First-principles data

Ni substituting for Al at the asymmetric 35.4° grain boundary (1 -4 1)/(-11 -4 5) (Σ27) in CsCl-type NiAl, lowest arrangement found, 7.66 antisite atoms per nm² by RPBE (remark: not checked against measurements; may depend on the cell's size) => segregation energy averaged over the antisite atoms (from a substitutional site in bulk NiAl, negative = favourable) -0.34 eV
4L MoS2 with the stacking sequence AbA/BcB/CaC/AcA, bottom-up stacking notation, uppercase anions by r2SCAN+rVV10 (remark: not checked against measurements) => V_2 − V_1 (mean electrostatic potential at each layer's atoms, layers numbered from the bottom) -47.1 mV, interlayer charge transfer (electrons moving from layer 1 up to layer 2) 1.69 ×10¹² cm⁻², V_3 − V_2 (mean electrostatic potential at each layer's atoms, layers numbered from the bottom) -56.5 mV, interlayer charge transfer (electrons moving from layer 2 up to layer 3) 1.77 ×10¹² cm⁻², V_4 − V_3 (mean electrostatic potential at each layer's atoms, layers numbered from the bottom) -8.5 mV, interlayer charge transfer (electrons moving from layer 3 up to layer 4) 0.05 ×10¹² cm⁻²
β-Si3N4(0001) with NH2 and NH coverages of 6.0 and 6.0 nm⁻², band of the symmetric N-H stretch of weakly hydrogen-bonded NH2 bonded to Si (5 modes per cell) at the reacting site before the step Mo(CO)6 → Mo(CO)5* + CO, supercell cross-section 1.5 nm² by r2SCAN+rVV10 (remark: such values missed their lab check in r2SCAN+rVV10) => harmonic vibrational frequency (intensity-weighted average) 3499 cm⁻¹, harmonic frequency of the deuterated isotopologue (D replacing H) 2529 cm⁻¹
elementary reaction *Al(acac)Cl2 → *Al(acac)Cl + *Cl over Al/Rh-terminated RhAl(110), acac: acetylacetonate by harmonic transition-state theory on r2SCAN+rVV10//rev-vdW-DF2 (remark: the same calculation in rev-vdW-DF2 missed its lab check on barriers) => log10 k_fwd (s⁻¹) at 200 °C 8.5, log10 k_fwd (s⁻¹) at 300 °C 9.2, log10 k_fwd (s⁻¹) at 400 °C 9.7, 300 °C reverse rate constant per site at unit coverages, log10(k/s⁻¹) 6.5, log10 of the fraction of gas-phase collisions with the surface that lead to reaction at 300 °C 0.0